an O vacancy near the interface of amorphous HfO2 on amorphous In2O3, 4.1 Å into the amorphous HfO2 from interface 1, at a site bonded to 4 Hf by HISS (remark: one site in one model; shallow levels aren't counted; the defect moves or rebonds away from this site; a lower structure may be missing) → only stable charge state within the gap of amorphous In2O3 2 e